Formula, Method, Remark, ΔrE for separately adsorbed species [eV]
the reaction HCO* → CO* + H* on Mo/Si-terminated tetragonal MoSi2(110), rev-vdW-DF2, not checked against measurements, -0.16